Computed values

Hf$_2$Cu contact to ZnO(000$\bar{1}$) by r2SCAN with HSE06 band edges (remark: this method failed its lab check) => electron injection barrier 0.15 eV, hole injection barrier 2.35 eV
Zr$_3$Cu$_4$Si$_2$ contact to 6H-SiC(0001) by r2SCAN with HSE06 band edges (remark: this method failed its lab check) => electron injection barrier 0.43 eV, hole injection barrier 2.48 eV
Ta$_2$C(01$\bar{1}$1) contact to SrBi$_2$O$_4$(100) by r2SCAN+rVV10 with HSE06 band edges (remark: this method failed a lab check: a barrier's change between two metals on one substrate) => electron injection barrier 0.18 eV, hole injection barrier 3.35 eV
R-3m Bi4Se3(0001) on P63/m Sr3GaN3(0001) by r2SCAN+rVV10 => smallest cross-interface atomic separation 2.81 Å, interface dipole potential 1.74 eV
Lu$_2$Si$_2$O$_7$ on top of 4H-SiC by r2SCAN with hybrid band edges (remark: a learned potential made the glass; this method failed a lab check: barrier for electrons) => electron barrier height 1.589 eV
Pd$_2$Ge(10$\bar{1}$1)/NaI(110) interface by r2SCAN+rVV10 => smallest cross-interface atomic separation 2.69 Å, interface dipole potential 0.82 eV
amorphous SiO2/largely crystalline HfO2 with an oxide layer of 50% Ce and 50% Sn by r²SCAN (remark: a learned potential made the glass) => threshold-voltage change (ΔV$_{TH}$) -0.331 V, thickness increment Δt 2.944 Å, energy per cation relative to the crystalline oxide 0.678 eV
Pca21 HfO2(100) on Pna21 MgSiN2(010) by r2SCAN+rVV10 with HSE06 band edges => valence band step from MgSiN$_2$ to HfO$_2$ -1.15 eV, conduction band step from MgSiN$_2$ to HfO$_2$ -0.70 eV
MgTe(11$\bar{2}$0) deposited on K$_2$S(110) by r2SCAN+rVV10 with HSE06 band edges => valence band step from K$_2$S to MgTe -0.05 eV, conduction band step from K$_2$S to MgTe -0.29 eV
BN$_{0.27}$O$_{1.09}$ on top of GaN by dielectric-dependent PBE0 (remark: a learned potential made the glass) => calculated insulator bandgap E$_g$ 8.368 eV
Ag(110)/ZnSe(110) interface by r2SCAN+rVV10 => smallest cross-interface atomic separation 2.60 Å, interface dipole potential -0.62 eV
Zn on GaSb(110) by r²SCAN => γ$_{int}$ 0.64 J/m²
Pt(001) on top of rutile-structured TiO$_2$(110) by r2SCAN+rVV10 => vertical distance across the interface 1.75 Å
BaNb$_4$O$_6$(001) contact to CdSiAs$_2$(101) by r2SCAN+rVV10 with HSE06 band edges (remark: this method failed a lab check: a barrier's change between two metals on one substrate) => electron injection barrier 1.06 eV, hole injection barrier 0.40 eV
Tc(0001)/GaTe(20$\bar{1}$) interface by r2SCAN+rVV10 => smallest cross-interface atomic separation 2.59 Å, interface dipole potential 0.72 eV
PbSn0.5Zr0.5O3/SrSnO3 heterojunction on PbSn0.5Zr0.5O3(001) by a dielectric-dependent hybrid with spin–orbit coupling (remark: this method failed a lab check: barrier for electrons) => conduction band step from PbSn0.5Zr0.5O3 to SrSnO3 -0.776 eV